At the r²SCAN, averaged at 300 K level, Cu2SrGeSe4 (Ama2) shows an average hole effective mass of 1.046 m0.
According to r²SCAN, averaged at 300 K, MgTeO4 (Cmmm) has an average hole effective mass of 1.68 m0.
At the r²SCAN, averaged at 300 K level, SrAg2SiS4 (I-42m) shows an average hole effective mass of 0.472 m0.
According to r²SCAN+U+rVV10, averaged at 300 K, InCrO3 (R3c) has an average hole effective mass of 3.32 m0.
At the a calculation of effective masses (r²SCAN on HSE06's structure, without spin-orbit coupling) level, AlGa4SbP4 (Cm) shows an average hole effective mass of 0.31 m0, an electron effective mass for density of states calculations of 0.65 m0, an effective electron mass mn* in the direction of lowest mass of 0.19 m0, a heaviest principal electron mass of 1.05 m0, a vertical energy gap from the conduction band edge to the next band up of 0.30 eV and a hole density-of-states effective mass of 1.57 m0.
According to a calculation of effective masses (r²SCAN on HSE06's structure, without spin-orbit coupling), AuNa3O (Pm-3m) has an average hole effective mass of 1.36 m0, an electron effective mass for density of states calculations of 0.66 m0, an effective electron mass mn* in the direction of lowest mass of 0.29 m0, a heaviest principal electron mass of 0.29 m0, a vertical energy gap from the conduction band edge to the next band up of 4.21 eV and a hole density-of-states effective mass of 2.76 m0.
According to r²SCAN, averaged at 300 K, Na3SbSe3 (P2_13) has an average hole effective mass of 5.60 m0.
According to r²SCAN+D4, averaged at 300 K, BiI2Br (Immm) has an average hole effective mass of 1.24 m0.
According to a calculation of effective masses (r²SCAN on HSE06's structure, without spin-orbit coupling), SrBa2AsN (Ama2) has an average hole effective mass of 0.37 m0, an electron effective mass for density of states calculations of 0.55 m0, an effective electron mass mn* in the direction of lowest mass of 0.34 m0, a heaviest principal electron mass of 1.46 m0, a vertical energy gap from the conduction band edge to the next band up of 0.21 eV and a hole density-of-states effective mass of 0.40 m0.
According to r²SCAN+rVV10, averaged at 300 K, TlOBr (Pmmn) has an average hole effective mass of 1.52 m0.
According to a calculation of effective masses (r²SCAN on HSE06's structure, without spin-orbit coupling), spinel Sc2ZnS4 has an average hole effective mass of 0.80 m0, an electron effective mass for density of states calculations of 0.31 m0, an effective electron mass mn* in the direction of lowest mass of 0.32 m0, a heaviest principal electron mass of 0.32 m0, a vertical energy gap from the conduction band edge to the next band up of 0.94 eV and a hole density-of-states effective mass of 1.88 m0.
At the r²SCAN, averaged at 300 K level, TlCs2AsO3 (R3m) shows an average hole effective mass of 0.51 m0.
According to a calculation of effective masses (r²SCAN on HSE06's structure, without spin-orbit coupling), SrO (Pm-3m) has an average hole effective mass of 0.97 m0, an electron effective mass for density of states calculations of 1.12 m0, an effective electron mass mn* in the direction of lowest mass of 0.59 m0, a heaviest principal electron mass of 0.59 m0, a vertical energy gap from the conduction band edge to the next band up of 0.00 eV and a hole density-of-states effective mass of 3.07 m0. When SrO (Fm-3m) is measured, the electron mass is 0.77 m_e (polaron, Hall mobility).
According to r²SCAN, averaged at 300 K, LiSbSe2 (Fd-3m) has an average hole effective mass of 0.87 m0.
At the r²SCAN, averaged at 300 K level, cubic double perovskite TaGaSr2O6 shows an average hole effective mass of 1.88 m0.
At the r²SCAN+rVV10, averaged at 300 K level, Ag2KSbS4 (I-42m) shows an average hole effective mass of 0.59 m0.
According to r²SCAN+rVV10, averaged at 300 K, BaPb2S3 (C2/m) has an average hole effective mass of 0.35 m0.
According to r²SCAN+D4, averaged at 300 K, GaGe2As (R3m) has an average hole effective mass of 0.29 m0.
According to r²SCAN+rVV10, averaged at 300 K, CuNa2As (Cmcm) has an average hole effective mass of 0.61 m0.
According to r²SCAN, averaged at 300 K, CaY2H4O2 (Imm2) has an average hole effective mass of 0.69 m0.
According to r²SCAN, averaged at 300 K, Mo2TeSe3 (P3m1) has an average hole effective mass of 1.39 m0.
According to r²SCAN, averaged at 300 K, CsBiMo2O8 (Pccm) has an average hole effective mass of 0.96 m0.
At the a calculation of effective masses (r²SCAN on HSE06+D3's structure, without spin-orbit coupling) level, SbSI (Pnma) shows an average hole effective mass of 0.79 m0, an electron effective mass for density of states calculations of 1.20 m0, an effective electron mass mn* in the direction of lowest mass of 0.22 m0, a heaviest principal electron mass of 1.80 m0, a vertical energy gap from the conduction band edge to the next band up of 0.08 eV and a hole density-of-states effective mass of 2.86 m0.
According to r²SCAN, averaged at 300 K, perovskite-type TaRbO3 has an average hole effective mass of 2.099 m0.
According to r²SCAN+rVV10, averaged at 300 K, InSBr (Pmmn) has an average hole effective mass of 0.99 m0.
According to a calculation of effective masses (r²SCAN on HSE06's structure, without spin-orbit coupling), ZnK2SbCl (P6_3/mmc) has an average hole effective mass of 0.41 m0, an electron effective mass for density of states calculations of 0.20 m0, an effective electron mass mn* in the direction of lowest mass of 0.06 m0, a heaviest principal electron mass of 3.14 m0, a vertical energy gap from the conduction band edge to the next band up of 0.08 eV and a hole density-of-states effective mass of 1.66 m0.
According to r²SCAN, averaged at 300 K, AlCuCl4 (P-42c) has an average hole effective mass of 13.26 m0.
At the a calculation of effective masses (r²SCAN on HSE06's structure, without spin-orbit coupling) level, GaInO3 (R3m) shows an average hole effective mass of 2.23 m0, an electron effective mass for density of states calculations of 0.22 m0, an effective electron mass mn* in the direction of lowest mass of 0.22 m0, a heaviest principal electron mass of 0.23 m0, a vertical energy gap from the conduction band edge to the next band up of 4.14 eV and a hole density-of-states effective mass of 10.27 m0.
At the a calculation of effective masses (r²SCAN on HSE06's structure, without spin-orbit coupling) level, MgBi2BaO6 (R3) shows an average hole effective mass of 3.45 m0, an electron effective mass for density of states calculations of 1.02 m0, an effective electron mass mn* in the direction of lowest mass of 0.98 m0, a heaviest principal electron mass of 1.12 m0, a vertical energy gap from the conduction band edge to the next band up of 3.68 eV and a hole density-of-states effective mass of 10.13 m0.
According to r²SCAN+U, averaged at 300 K, NaMnIO6 (P312) has an average hole effective mass of 6.13 m0.
According to r²SCAN+D4, averaged at 300 K, α-As2Te3 (C2/m) has an average hole effective mass of 0.36 m0. When it is measured, the hole mass is 0.5 m_e.
At the r²SCAN, averaged at 300 K level, melilite-type MgCa2Si2O7 shows an average hole effective mass of 4.19 m0.